quartz-type GeO2, Va_O–Al_Ge, charge 0, spin 1/2, about C1 symmetry, nucleus: Ge with 3 O at 1.76 to 1.78 Å, with the most spin by DD-PBE0 on HSE06 geometries -> quadrupole coupling eQVzz/h of ⁷³Ge -10.0 MHz, net spin on the atom (in its Voronoi cell) 0.632 electrons